{"formula": "intermetallic Ba2Ni3", "sg": "#164", "xc": "r²SCAN+rVV10", "Ba 5d projected DOS at the Fermi level (states/eV per Ba atom)": 0.51, "Ni 3d projected DOS at the Fermi level (states/eV per Ni atom)": 0.71}
{"formula": "Mg2NiRhSb2 (magnesium nickel rhodium antimonide)", "sg": "#72", "xc": "r²SCAN", "Ni 3d projected DOS at the Fermi level (states/eV per Ni atom)": 0.82, "Rh 4d projected DOS at the Fermi level (states/eV per Rh atom)": 1.01, "Sb 5s projected DOS at the Fermi level (states/eV per Sb atom)": 0.023, "Sb 5p projected DOS at the Fermi level (states/eV per Sb atom)": 0.56}
{"formula": "intermetallic Gd3Ni", "sg": "#62", "xc": "r²SCAN", "Gd 5d projected DOS at the Fermi level (states/eV per Gd atom)": 0.98, "Gd 4f projected DOS at the Fermi level (states/eV per Gd atom)": 0.034, "Ni 3d projected DOS at the Fermi level (states/eV per Ni atom)": 0.31}
{"formula": "intermetallic BaAuSn", "sg": "#44", "xc": "r²SCAN", "Ba 5d projected DOS at the Fermi level (states/eV per Ba atom)": 0.33, "Au 5d projected DOS at the Fermi level (states/eV per Au atom)": 0.034, "Sn 5s projected DOS at the Fermi level (states/eV per Sn atom)": 0.042, "Sn 5p projected DOS at the Fermi level (states/eV per Sn atom)": 0.24}
{"formula": "intermetallic YGa3Al2", "sg": "#15", "xc": "r²SCAN", "Y 4d projected DOS at the Fermi level (states/eV per Y atom)": 0.32, "Ga 4s projected DOS at the Fermi level (states/eV per Ga atom)": 0.044, "Ga 4p projected DOS at the Fermi level (states/eV per Ga atom)": 0.15, "Al 3p projected DOS at the Fermi level (states/eV per Al atom)": 0.19}
{"formula": "intermetallic Ca5Al9", "sg": "#166", "xc": "r²SCAN", "Ca 3d projected DOS at the Fermi level (states/eV per Ca atom)": 0.42, "Al 3p projected DOS at the Fermi level (states/eV per Al atom)": 0.37}
{"formula": "intermetallic La3IrPt2Ga3", "sg": "#189", "xc": "r²SCAN", "La 5d projected DOS at the Fermi level (states/eV per La atom)": 0.56, "La 4f projected DOS at the Fermi level (states/eV per La atom)": 0.097, "Ir 5d projected DOS at the Fermi level (states/eV per Ir atom)": 0.34, "Pt 5d projected DOS at the Fermi level (states/eV per Pt atom)": 0.13, "Ga 4s projected DOS at the Fermi level (states/eV per Ga atom)": 0.032, "Ga 4p projected DOS at the Fermi level (states/eV per Ga atom)": 0.48}
{"formula": "intermetallic Y2PdIn", "sg": "#123", "xc": "r²SCAN", "Y 4d projected DOS at the Fermi level (states/eV per Y atom)": 0.57, "Pd 4d projected DOS at the Fermi level (states/eV per Pd atom)": 0.17, "In 5s projected DOS at the Fermi level (states/eV per In atom)": 0.025, "In 5p projected DOS at the Fermi level (states/eV per In atom)": 0.38}
{"formula": "Co2Al2Ge (cobalt aluminum germanide)", "sg": "#164", "xc": "r²SCAN", "Co 3d projected DOS at the Fermi level (states/eV per Co atom)": 1.05, "Al 3p projected DOS at the Fermi level (states/eV per Al atom)": 0.21, "Ge 4s projected DOS at the Fermi level (states/eV per Ge atom)": 0.029, "Ge 4p projected DOS at the Fermi level (states/eV per Ge atom)": 0.19}
{"formula": "Ag3Ga5", "sg": "Pmm2", "xc": "r²SCAN", "Ag 4d projected DOS at the Fermi level (states/eV per Ag atom)": 0.052, "Ga 4s projected DOS at the Fermi level (states/eV per Ga atom)": 0.12, "Ga 4p projected DOS at the Fermi level (states/eV per Ga atom)": 0.27}
{"formula": "CoFeS4", "sg": "P21/c", "xc": "r²SCAN", "Co 3d projected DOS at the Fermi level (states/eV per Co atom)": 0.56, "Fe 3d projected DOS at the Fermi level (states/eV per Fe atom)": 0.35, "S 3p projected DOS at the Fermi level (states/eV per S atom)": 0.13}
{"formula": "hafnium silicon selenide (HfSiSe)", "sg": "#129", "xc": "r²SCAN", "Hf 5d projected DOS at the Fermi level (states/eV per Hf atom)": 0.28, "Si 3p projected DOS at the Fermi level (states/eV per Si atom)": 0.11, "Se 4p projected DOS at the Fermi level (states/eV per Se atom)": 0.069}